{"compound": "low-density a-InGaZnO4 model with ρ = 5.53 g·cm⁻³", "system": "O atom (bonded to 1 Ga and 2 Zn at 1.80 to 1.98 Å), pristine, quenched model 7", "method": "HSE06 on r2SCAN geometries", "remark": "such values missed their lab check; a learned potential made the glass", "¹⁷O NMR quadrupolar coupling parameter C_Q [MHz]": 4.24}